First-principles data

We ran r²SCAN ΔSCF on Ag on Zn's site next to a vacancy of Zn in zinc-blende ZnS in F-43m (charge -1, atom: Ag with 4 S at 2.46 to 3.08 Å, part of the defect) (remark: such values missed their lab check, which had only other elements) and found that its Ag 3d BE shift referenced to the silver-on-zinc defect with charge -1 is 0.47 eV, its initial-state contribution to the Ag 3d core-level shift relative to substitutional Ag on the Zn site in charge state -1 is 0.36 eV and its final-state component of the Ag 3d CLS (vs. Ag_Zn with q = -1) is 0.11 eV. We ran B3LYP-D4/C-PCM on Hf–O bond cleavage in Hf(OH)₃-OHf(OH)₃ (a cluster model of HfO₂) by HF in aqueous solution (1 further explicit water, etchant at 1 mol/L, a path on which the metal first binds the new group) (remark: this method missed its lab check; the metal has fewer neighbors than in many solids, so may react far more easily than its film; the metal may hold too few waters; ωB97M-V's barriers on metals are below measured ones; forms with a further bridge, which can be much lower, were left out) and found that its ΔG(lower → upper point) at T = 25 °C using the barrier-determining pair from ωB97M-V is 56.5 kJ mol⁻¹. We ran r²SCAN on Ta on W's site next to interstitial H in 2H-WS2 in P63/mmc (2H polytype, at the measured lattice, charge 0, C2v symmetry, local vibrational mode: the 2nd highest of 4) and found that its proportion of the vibrational mode's kinetic energy localised on the hydrogen of the defect is 1 and its vibration angle of the defect's H atom with respect to the c-axis is 90 degrees. We ran r²SCAN ΔSCF on the Niᵢ–Ga_Si complex in elemental silicon (charge -1, atom: Si with 3 Si at 2.34 Å and 1 Ga at 2.39 Å, 2.4 Å from the defect) (remark: such values missed their lab check; one k-point can split like atoms by about 0.3 eV; the frozen core may make Si's shifts 10 to 20% too large) and found that its change in silicon 2p binding energy from its perfect-crystal value is -0.72 eV, its initial-state contribution to the Si 2p core-level shift relative to the perfect crystal is -0.66 eV and its final-state contribution to the Si 2p core-level shift relative to the perfect crystal is -0.06 eV. We ran one-shot HSE06 on r²SCAN+rVV10 orbitals and geometries on a free-standing (011)-oriented film of polar orthorhombic HfO₂ (Pmn21, 5 cation layers thick) (indexed on a 3.4 × 5.1 × 3.8 Å cell, at -3% biaxial strain, bare, faces named by its polarization as cut) (remark: not checked against measurements; the film left that phase as it relaxed, and what it became depends on the search) and found that its slab excess energy over the equally strained bulk, divided by the combined area of both faces is 0.606 J/m^2 and its energy with respect to strain-free monoclinic bulk (P21/c) is 377.8 meV per cation. When Hf on In's site next to Mg on In's site in bixbyite In2O3 in Ia-3 (charge 0, on the In site with 6 O at 2.13 to 2.23 Å and the In site with 6 O at 2.18 Å) is calculated with r²SCAN (remark: such values missed their lab check, which had only other elements), the defect-induced change in the 3d binding energy of one indium atom 2.9 Å from the center of the defect (initial-state model, relative to the perfect crystal) is 0.00 eV, the defect-induced change in the 3d binding energy of one indium atom 4.3 Å from the center of the defect (initial-state model, relative to the perfect crystal) is -0.15 eV, the defect-induced change in the 3d binding energy of one indium atom 4.4 Å from the center of the defect (initial-state model, relative to the perfect crystal) is -0.15 eV and the defect-induced change in the 3d binding energy of one indium atom 4.9 Å from the center of the defect (initial-state model, relative to the perfect crystal) is -0.17 eV. When one CO molecule in amorphous GeS2 is calculated with r²SCAN+rVV10 (remark: not checked against measurements; a learned potential made the glass; in some cells the barrier is only a lower bound for its path, or one of the path's saddles is unconfirmed, so the barrier may be too low), the median permeation barrier over 5 cells (highest point on the lowest-barrier path through the glass, relative to the free gas) is 0.47 eV, the E_top − E_gas for permeation, ZPE included (highest point of the easiest path through the glass above the free-gas level, 5-cell median) is 0.50 eV, the activation energy for diffusion, from the most stable site to the top of the easiest path through the glass (median of 5 cells) is 0.73 eV and the migration energy E_m including zero-point energy (highest point of the easiest path across the glass, relative to the most stable site, 5-cell median) is 0.74 eV. When an Al atom (bonded to 1 O at 1.85 Å and 6 Ti at 2.73 to 2.85 Å; bonded to the added O; 0.3 Å into the electrode from the electrode's outer plane) at interstitial O (1.2 Å outside the electrode's outer plane) in a stack of Ti₃AlC(001)/a-HfO₂/Ti₃AlC(001) stack is calculated with r²SCAN ΔSCF (remark: atoms' shifts narrowly missed their lab check; one small model of the interface; includes a wider rearrangement of the stack; the stack's own moments are left out), the Fermi-level-referenced Al 2p binding energy (calibrated with one measured line) is 72.24 eV. When the gas-phase oxidative addition Ir(hfac)(CO)₂ + HI -> IrH(hfac)I(CO)₂ (hfac = hexafluoroacetylacetonate) (hfac: hexafluoroacetylacetonate) is calculated with transition-state theory with Eckart tunneling on ωB97M-V//ωB97X-D3(BJ) (remark: this method missed its lab check on rates; may be far slower at low pressure), the log10 of the per-collision reaction probability at 100 °C in the high-pressure limit is -9.0, the log10 of the per-collision reaction probability at 200 °C in the high-pressure limit is -8.0, the log10 of the per-collision reaction probability at 300 °C in the high-pressure limit is -7.4 and the log10 of the per-collision reaction probability at 400 °C in the high-pressure limit is -6.9. When an O atom (bonded to 3 Ga; 2.94 Å from the defect) at interstitial H (charge -1; as a hydroxyl; nearest metals Ga at 2.4 Å, Ga at 2.6 Å, Ga at 2.9 Å, Zn at 3.0 Å and Ga at 3.1 Å) in amorphous oxide of Ga and Zn in the atomic ratio 2:1 is calculated with r²SCAN (remark: such values missed their lab check; a learned potential made the glass; metals trap two of the electrons), the ¹⁷O quadrupole coupling C_Q (eQV_zz/h) is 5.68 MHz and the quadrupolar asymmetry parameter η_Q is 0.43. We ran rev-vdW-DF2//r²SCAN+rVV10 on the reaction CH2* → CH* + H* (decomposition of an adsorbed fragment; the group's H moves to a surface Ge atom that is bonded to its site) bridging neighbouring atoms of two dimers in one row (Si and Si) on otherwise clean Si₀.₅Ge₀.₅(001)-2×1 with its in-plane lattice constant fixed to that of Si (strain −2.0%) (2.36 nm² cell) (remark: r2SCAN+rVV10 missed its lab check on barriers; a state with two lone dangling bonds may have a lower, spin-polarized form; may include a dimer's change of tilt; one random arrangement of the alloy; other bonds change too; the path was followed in a higher electronic state) and found that its activation energy of the reverse reaction is 0.96 eV. When interstitial H near the interface of Al2O3 on Ge(001) (2.2 Å into the amorphous Al2O3 from interface 2, the lower (001) face of Ge against Al2O3, bonded to 1 O at charge +1, bonded to 1 O at charge -1) is calculated with HSE (remark: one site in one model; shallow levels aren't counted; the H stays a proton, with its electrons on the stack's own atoms), the stable charge state at the Ge VBM is 1 e and the q(E_F = E_C), Ge is -1 e. When zinc telluride in F4̄3m (in shear on (111) along [11-2], other stresses relaxed) is calculated with r²SCAN, the length of the most stretched Zn–Te bond at 0% shear strain is 2.648 Å, the length of the most stretched Zn–Te bond at 1.4% shear strain is 2.651 Å, the length of the most stretched Zn–Te bond at 3.5% shear strain is 2.654 Å, the length of the most stretched Zn–Te bond at 7% shear strain is 2.661 Å, the length of the most stretched Zn–Te bond at 10.5% shear strain is 2.668 Å and the length of the most stretched Zn–Te bond at 14% shear strain is 2.675 Å. We ran B2GP-PLYP-D3(BJ)//ωB97X-D3(BJ) on the gas-phase dissociative electron attachment e⁻ + NbCl5(PMe3) → NbCl4(PMe3) + Cl⁻ (remark: not checked against measurements) and found that its thermochemical threshold at 0 K is -0.40 eV. When gaseous FeCl2(CO) (name: carbonyldichloroiron) is calculated with binary-encounter-Bethe (BEB) theory on G0W0 levels//ωB97X-D3(BJ) (remark: not checked against measurements), the maximum total electron ionization cross section σ_max is 12.9 Å² and the electron impact energy at maximum σ_ion is 82 eV. We ran r²SCAN ΔSCF on r²SCAN+rVV10 geometries on a C atom (in a molecule with no bond to the surface; bonded to 2 O and C) of intact adsorbed EtCOOH on (101)-oriented α-cristobalite SiO₂ with surface concentrations of 2.4 × 10¹⁴ OSi(CH3)3/cm² and 2.4 × 10¹⁴ OH/cm² (coverage 0.61 per nm²) (remark: not checked against measurements; one of several forms of this termination; at best metastable, as a reacted form is lower) and found that its initial-state part of the C 1s shift (relative to C bonded to 2 O and C in gaseous EtCOOH) is 0.11 eV. We ran PBE0-D3(BJ)//ωB97X-D3(BJ) on the gas-phase ion-pair formation e⁻ + BMe2(dmae) → BMe(dmae)⁺ + CH3⁻ + e⁻ (dmae: 2-dimethylaminoethoxo) (remark: not checked against measurements) and found that its thermochemical threshold at 0 K is 7.80 eV. When gaseous SiMe3(hfac) (name: (hexafluoroacetylacetonato)trimethylsilane) is calculated with G0W0@ωB97X-D3(BJ)//ωB97X-D3(BJ) (remark: not checked against measurements), the BE of occupied level 22 (levels counted from the highest, degeneracies grouped) is 20.5 eV, the BE of occupied level 23 (levels counted from the highest, degeneracies grouped) is 21.2 eV, the BE of occupied level 24 (levels counted from the highest, degeneracies grouped) is 22.2 eV, the BE of occupied level 25 (levels counted from the highest, degeneracies grouped) is 22.5 eV, the BE of occupied level 26 (levels counted from the highest, degeneracies grouped) is 23.6 eV and the BE of occupied level 27 (levels counted from the highest, degeneracies grouped) is 23.8 eV. We ran PBEsol on r²SCAN geometries on Ga interstitial in a-Y₂O₃ (charge +3, Fermi level at mid-gap, mean over cells' lowest sites) (remark: not checked against measurements; a learned potential made the glass) and found that its heat of solution relative to bulk Ga is -1.12 eV and its solution energy relative to a free gallium atom is -4.18 eV. When one Ar atom in WO₃ with an amorphous structure (at one cell's bottleneck, centred 2.71 Å from the nearest atom of the undisturbed glass, closest contact Ar to O 2.97 Å) is calculated with r²SCAN+rVV10 (remark: a learned potential made the glass; its cells are open ones, with large voids; a lower path may be missing; the top is approximate, as no saddle converged), the diffusion jump length λ is 3.5 Å, the max. net displacement of a matrix atom in the diffusion jump is 0.0 Å, the diffusion barrier of that individual hop from its less stable site, with coarser settings is 0.05 eV and the E_TS − E(deeper site) for that single hop at coarser settings is 0.10 eV. We ran LAK on r²SCAN geometries on an O atom (bonded to 2 In and 1 Zn; to 2 In, 1 Ga and 1 Zn without the defect; 2.80 Å from the defect) at an O vacancy (charge +2; the missing O was bonded to 3 In and 1 Zn; nearest metals Zn at 2.4 Å, In at 2.4 Å, In at 2.5 Å, In at 2.7 Å and In at 2.9 Å) in amorphous 1:3:6 indium-gallium-zinc oxide (remark: such values missed their lab check; a learned potential made the glass; includes a lasting rearrangement of the glass) and found that its ¹⁷O quadrupole coupling C_Q (eQV_zz/h) is 3.31 MHz. When an isolated W adatom at the B-type step (triangular microfacet) on Mg(0001) is calculated with r²SCAN+rVV10 (remark: the adatom is metastable, as it's lower once it enters or rearranges the surface; functionals disagree on its spin), the relative energy of the lower-edge step site (terrace = 0) is -1.115 eV. We ran GGA-PBEsol on the band of the antisymmetric C-H stretch of CH3 bonded to N (the lower in wavenumber of 2 such; 4 modes per cell) at the reacting site before the step N-Hf(NH2)(NMe2)2* + NH3 → N-Hf(NH2)2(NMe2)* + HNMe2 (earlier: Hf(NMe2)4 binds at N-H and loses NMe2 as HNMe2, then NH3 replaces the grafted group's NMe2 with NH2, releasing HNMe2) on β-Si₃N₄(0001) (NH₂: 6.0 nm⁻², NH: 6.0 nm⁻²) (1.5 nm² cell) (remark: not checked against measurements) and found that its IR intensity per cell with the field normal to the surface is 100 km/mol. When the reaction Ru(C6H6)(chd)* → Ru(cyclo[CH2CHCHCHCHCH])(C6H6)* + H* on Al-terminated RuAl(100) precovered with 1.2 chd per nm² (1.61 nm² cell, chd: 1,3-cyclohexadiene) is calculated with r²SCAN+rVV10//rev-vdW-DF2 (remark: the same calculation in rev-vdW-DF2 missed its lab check on clean surfaces' barriers), the intrinsic activation energy of the surface step, from the adsorbed reactant is 1.65 eV, the E_a,app (from the gas-phase reactant) is 0.82 eV and the change in apparent activation energy relative to the clean surface, both measured from the gas phase is 0.51 eV.